formula  case  theory  quadrupole coupling eQVzz/h of ⁶⁹Ga [MHz]  field-gradient asymmetry η  net spin on the atom (in its Voronoi cell) [electrons]  net s spin on the atom (in its PAW sphere) [electrons]  net p spin on the atom (in its PAW sphere) [electrons]  net d spin on the atom (in its PAW sphere) [electrons]
gallium nitride  defect pair of a P substitutional on N and a Fe substitutional on Ga (PN–FeGa), charge -1, spin 2, about Cs symmetry, nucleus: Ga with 4 N at 1.90 to 1.96 Å, 3.22 Å from the atom with the most spin, mean of 2 alike  HSE06  -12.9  0.42  0.007  0.002  0.003  0.003